With TASK on r2SCAN geometries, we obtain for heavily P-doped 4H-SiC (P6_3mc) with 6.25% substitution on the Si sublattice (3.0×10²¹ cm⁻³) (periodic neutral impurity centers of 3m symmetry, pseudo-cubic site with a first shell of 4 C, pristine r2SCAN lattice vectors, non-SOC calculation) (remark: the same calculation in HSE06 missed its lab check; another form is close in energy, and other methods may prefer it) a computed carrier-induced bandgap shift at matched electron density (undoped host, uniform neutralising background) of -0.077 eV, an electron optical effective mass (undoped host, same electron concentration, jellium background) of 0.489 m₀ and an unscreened free-carrier plasma energy of the undoped crystal with as many electrons and a uniform neutralising background of 2.92 eV.
Calculations on 4H-SiC (space group P6₃mc) with 0.781% of the Si atoms replaced by As (3.8×10²⁰ cm⁻³) (periodic neutral impurity centers of 3m symmetry, pseudo-cubic site with a first shell of 4 C, pristine r2SCAN lattice vectors, non-SOC calculation) with TASK on r2SCAN geometries (remark: the same calculation in HSE06 missed its lab check; another form is close in energy, and other methods may prefer it) yield a computed carrier-induced bandgap shift at matched electron density (undoped host, uniform neutralising background) of -0.010 eV, an electron optical effective mass (undoped host, same electron concentration, jellium background) of 0.390 m₀ and an unscreened free-carrier plasma energy of the undoped crystal with as many electrons and a uniform neutralising background of 1.16 eV.
With LAK on r2SCAN geometries, we obtain for R3m InGaZnO₄ with 11.1% of the Ga atoms replaced by Zr (1.4×10²¹ cm⁻³) (host crystal with unmixed Ga and Zn layers at its undoped r2SCAN lattice constants, regularly spaced neutral dopants, without spin-orbit effects) (remark: the same calculation in HSE06 missed its lab check) a computed carrier-induced bandgap shift at matched electron density (undoped host, uniform neutralising background) of 0.017 eV, an optical bandgap increase of the undoped host with as many excess electrons in a homogeneous neutralizing background of 1.343 eV, an electron optical effective mass (undoped host, same electron concentration, jellium background) of 0.465 m₀ and an unscreened free-carrier plasma energy of the undoped crystal with as many electrons and a uniform neutralising background of 2.01 eV.
Calculations on ZnO (space group P63mc) doped with 1.2×10²¹ cm⁻³ Hf (2.78% of the Zn sublattice) (neutral dopants in a periodic supercell, undoped r2SCAN lattice parameters, without SOC) with r2SCAN meta-GGA (remark: the same calculation in HSE06 missed its lab check) yield a computed carrier-induced bandgap shift at matched electron density (undoped host, uniform neutralising background) of -0.050 eV, an optical bandgap increase of the undoped host with as many excess electrons in a homogeneous neutralizing background of 1.854 eV, an electron optical effective mass (undoped host, same electron concentration, jellium background) of 0.565 m₀ and an unscreened free-carrier plasma energy of the undoped crystal with as many electrons and a uniform neutralising background of 2.40 eV.
With r2SCAN meta-GGA, we obtain for Ge (Fd-3m) with In on 3.12% of the Ge sites (1.4×10²¹ cm⁻³) (periodic array of neutral dopants, at the undoped r2SCAN lattice, no spin-orbit coupling, conduction band edge taken at L) (remark: the same calculation in HSE06 missed its lab check; the band edge that is followed isn't the host's outermost in this method) a computed shift in band-gap energy when the undoped host is given as many holes, balanced by a uniform negative background charge of 0.015 eV.
With HSE06 on r2SCAN geometries, we obtain for ZnO (P63mc) with Lu on 2.78% of the Zn sites (1.2×10²¹ cm⁻³) (periodic array of neutral dopants, at the undoped r2SCAN lattice, no spin-orbit coupling) (remark: this method missed its lab check) a computed carrier-induced bandgap shift at matched electron density (undoped host, uniform neutralising background) of -0.136 eV, an optical bandgap increase of the undoped host with as many excess electrons in a homogeneous neutralizing background of 1.223 eV, an electron optical effective mass (undoped host, same electron concentration, jellium background) of 0.437 m₀ and an unscreened free-carrier plasma energy of the undoped crystal with as many electrons and a uniform neutralising background of 1.93 eV.
With HSE06 on r2SCAN geometries, we obtain for 3C-SiC (space group F-43m) doped with 1.5×10²¹ cm⁻³ Sb occupying 3.12% of the C sites (neutral dopants in a periodic supercell, undoped r2SCAN lattice parameters, without SOC) (remark: this method missed its lab check) a computed carrier-induced bandgap shift at matched electron density (undoped host, uniform neutralising background) of -0.052 eV, an electron optical effective mass (undoped host, same electron concentration, jellium background) of 0.358 m₀ and an unscreened free-carrier plasma energy of the undoped crystal with as many electrons and a uniform neutralising background of 2.41 eV.
With TASK on r2SCAN geometries, we obtain for aluminum-doped germanium (Fd-3m) with a substitutional dopant concentration of 2.0×10²⁰ cm⁻³ (0.463 at.%) (neutral dopants in a periodic supercell, undoped r2SCAN lattice parameters, without SOC, CBM taken at L) (remark: the same calculation in HSE06 missed its lab check; the band edge that is followed isn't the host's outermost in this method) a computed shift in band-gap energy when the undoped host is given as many holes, balanced by a uniform negative background charge of 0.002 eV.
With HSE06 on r2SCAN geometries, we obtain for GaAs (F-43m) at a substitutional Se doping level of 8.1×10²⁰ cm⁻³ (As-site dopant fraction x = 3.7%) (neutral dopants in a periodic supercell, undoped r2SCAN lattice parameters, without SOC) (remark: this method missed its lab check) a computed carrier-induced bandgap shift at matched electron density (undoped host, uniform neutralising background) of -0.040 eV.
With r2SCAN meta-GGA, we obtain for P-4m2 Si₃Ge with 6.25% of the Ge atoms replaced by P (7.5×10²⁰ cm⁻³) (periodically doped ordered alloy, neutral impurities, r2SCAN cell parameters from before doping, excluding SOC) (remark: the same calculation in HSE06 missed its lab check) a computed carrier-induced bandgap shift at matched electron density (undoped host, uniform neutralising background) of -0.001 eV.
With LAK on r2SCAN geometries, we obtain for InP:C (F-43m, [C] = 1.2×10²¹ cm⁻³, 6.25% of the P sublattice) (ordered neutral dopants, r2SCAN+rVV10 lattice parameters of the pristine host, spin-orbit coupling neglected) (remark: the same calculation in HSE06 missed its lab check) a computed shift in band-gap energy when the undoped host is given as many holes, balanced by a uniform negative background charge of 0.018 eV, an optical band gap widening (undoped host, same hole concentration, jellium background) of 0.477 eV, an optical effective mass of the undoped host with the same number of holes in a jellium background of 0.581 m₀ and an unscreened plasma frequency ħω_p (undoped host, same hole density, compensating jellium) of 1.71 eV.
Calculations on 2H-MoSe₂ (P63/mmc) substitutionally doped with rhenium to 3.2×10²⁰ cm⁻³ (2% of the molybdenum sites) (bulk layered compound, periodic impurities in the neutral charge state, lattice vectors from r2SCAN+rVV10 before doping, SOC off) with r2SCAN on r2SCAN+rVV10 geometries (remark: the same calculation in HSE06 missed its lab check) yield a computed carrier-induced bandgap shift at matched electron density (undoped host, uniform neutralising background) of -0.001 eV.
With LAK on r2SCAN geometries, we obtain for SiGe (F-43m) at a substitutional Al doping level of 3.7×10²⁰ cm⁻³ (Si-site dopant fraction x = 1.56%) (periodically doped ordered alloy, neutral impurities, r2SCAN cell parameters from before doping, excluding SOC) (remark: the same calculation in HSE06 missed its lab check) a computed shift in band-gap energy when the undoped host is given as many holes, balanced by a uniform negative background charge of 0.007 eV, an optical effective mass of the undoped host with the same number of holes in a jellium background of 0.314 m₀ and an unscreened plasma frequency ħω_p (undoped host, same hole density, compensating jellium) of 1.27 eV.
With r2SCAN meta-GGA, we obtain for Si₃Ge (P-4m2) with 12.5% P occupancy of the Ge sites (dopant density 1.5×10²¹ cm⁻³) (periodically doped ordered alloy, neutral impurities, r2SCAN cell parameters from before doping, excluding SOC) (remark: the same calculation in HSE06 missed its lab check) a computed carrier-induced bandgap shift at matched electron density (undoped host, uniform neutralising background) of -0.006 eV.
With TASK on r2SCAN geometries, we obtain for GaAs (F-43m) with Be on 1.56% of the Ga sites (3.4×10²⁰ cm⁻³) (periodic array of neutral dopants, at the undoped r2SCAN lattice, no spin-orbit coupling) (remark: the same calculation in HSE06 missed its lab check) a computed shift in band-gap energy when the undoped host is given as many holes, balanced by a uniform negative background charge of 0.004 eV, an optical band gap widening (undoped host, same hole concentration, jellium background) of 0.288 eV, an optical effective mass of the undoped host with the same number of holes in a jellium background of 0.385 m₀ and an unscreened plasma frequency ħω_p (undoped host, same hole density, compensating jellium) of 1.11 eV.
With TASK on r2SCAN geometries, we obtain for heavily Ge-doped ZnO (P6₃mc) at a doping level of 5.9×10²⁰ cm⁻³ (1.39% of Zn replaced) (neutral dopants in a periodic supercell, undoped r2SCAN lattice parameters, without SOC) (remark: the same calculation in HSE06 missed its lab check) a computed carrier-induced bandgap shift at matched electron density (undoped host, uniform neutralising background) of -0.061 eV, an optical bandgap increase of the undoped host with as many excess electrons in a homogeneous neutralizing background of 1.230 eV, an electron optical effective mass (undoped host, same electron concentration, jellium background) of 0.458 m₀ and an unscreened free-carrier plasma energy of the undoped crystal with as many electrons and a uniform neutralising background of 1.88 eV.
Calculations on 2H-WS₂ (P63/mmc) substitutionally doped with tantalum to 5.7×10²⁰ cm⁻³ (3.12% of the tungsten sites) (bulk layered compound, periodic impurities in the neutral charge state, lattice vectors from r2SCAN+rVV10 before doping, SOC off) with TASK on r2SCAN+rVV10 geometries (remark: the same calculation in HSE06 missed its lab check) yield a computed shift in band-gap energy when the undoped host is given as many holes, balanced by a uniform negative background charge of 0.004 eV, an optical effective mass of the undoped host with the same number of holes in a jellium background of 0.740 m₀ and an unscreened plasma frequency ħω_p (undoped host, same hole density, compensating jellium) of 1.03 eV.
With r2SCAN meta-GGA, we obtain for aluminum-doped germanium (Fd-3m) with a substitutional dopant concentration of 6.8×10²⁰ cm⁻³ (1.56 at.%) (neutral dopants in a periodic supercell, undoped r2SCAN lattice parameters, without SOC, CBM taken at L) (remark: the same calculation in HSE06 missed its lab check; the band edge that is followed isn't the host's outermost in this method) a computed shift in band-gap energy when the undoped host is given as many holes, balanced by a uniform negative background charge of 0.008 eV.
Calculations on the Ia-3 phase of In₂O₃ with titanium incorporated at 3.12% of its indium sites (9.5×10²⁰ dopants per cm³) (ordered array of neutral impurities, 6 nearest-neighbor O, pure host's r2SCAN lattice, local symmetry 2, spin-orbit coupling neglected) with TASK on r2SCAN geometries (remark: the same calculation in HSE06 missed its lab check; another form is close in energy, and other methods may prefer it) yield a computed carrier-induced bandgap shift at matched electron density (undoped host, uniform neutralising background) of -0.053 eV, an optical bandgap increase of the undoped host with as many excess electrons in a homogeneous neutralizing background of 1.084 eV, an electron optical effective mass (undoped host, same electron concentration, jellium background) of 0.395 m₀ and an unscreened free-carrier plasma energy of the undoped crystal with as many electrons and a uniform neutralising background of 1.83 eV.
Calculations on 2H-MoTe2 (P63/mmc) with Ta on 12.5% of the Mo sites (1.6×10²¹ cm⁻³) (bulk layered crystal, periodic array of neutral dopants, at the undoped r2SCAN+rVV10 lattice, no spin-orbit coupling) with HSE06 on r2SCAN+rVV10 geometries (remark: this method missed its lab check) yield a computed shift in band-gap energy when the undoped host is given as many holes, balanced by a uniform negative background charge of -0.039 eV.
Calculations on SiGe:Al (F-43m, [Al] = 1.5×10²¹ cm⁻³, 6.25% of the Ge sublattice) (periodically doped ordered alloy, neutral impurities, r2SCAN cell parameters from before doping, excluding SOC) with HSE06 on r2SCAN geometries (remark: this method missed its lab check) yield a computed shift in band-gap energy when the undoped host is given as many holes, balanced by a uniform negative background charge of 0.002 eV, an optical effective mass of the undoped host with the same number of holes in a jellium background of 0.348 m₀ and an unscreened plasma frequency ħω_p (undoped host, same hole density, compensating jellium) of 2.41 eV.
Calculations on InAs (F-43m) with Cd on 3.7% of the In sites (6.6×10²⁰ cm⁻³) (periodic array of neutral dopants, at the undoped r2SCAN+rVV10 lattice, no spin-orbit coupling) with HSE06 on r2SCAN geometries (remark: this method missed its lab check) yield a computed shift in band-gap energy when the undoped host is given as many holes, balanced by a uniform negative background charge of -0.012 eV, an optical band gap widening (undoped host, same hole concentration, jellium background) of 0.408 eV, an optical effective mass of the undoped host with the same number of holes in a jellium background of 0.455 m₀ and an unscreened plasma frequency ħω_p (undoped host, same hole density, compensating jellium) of 1.41 eV.
Calculations on InAs (F-43m) with C on 3.7% of the As sites (6.6×10²⁰ cm⁻³) (periodic array of neutral dopants, at the undoped r2SCAN+rVV10 lattice, no spin-orbit coupling) with HSE06 on r2SCAN geometries (remark: this method missed its lab check) yield a computed shift in band-gap energy when the undoped host is given as many holes, balanced by a uniform negative background charge of -0.012 eV, an optical band gap widening (undoped host, same hole concentration, jellium background) of 0.408 eV, an optical effective mass of the undoped host with the same number of holes in a jellium background of 0.455 m₀ and an unscreened plasma frequency ħω_p (undoped host, same hole density, compensating jellium) of 1.41 eV.
Calculations on cubic In₂O₃ (Ia-3) doped with 1.9×10²¹ cm⁻³ W (6.25% of the In sites) (ordered array of neutral impurities, 6 nearest-neighbor O, pure host's r2SCAN lattice, local symmetry 2, spin-orbit coupling neglected) with HSE06 on r2SCAN geometries (remark: this method missed its lab check; another form is close in energy, and other methods may prefer it) yield a computed carrier-induced bandgap shift at matched electron density (undoped host, uniform neutralising background) of -0.203 eV, an optical bandgap increase of the undoped host with as many excess electrons in a homogeneous neutralizing background of 1.597 eV, an electron optical effective mass (undoped host, same electron concentration, jellium background) of 0.428 m₀ and an unscreened free-carrier plasma energy of the undoped crystal with as many electrons and a uniform neutralising background of 2.48 eV.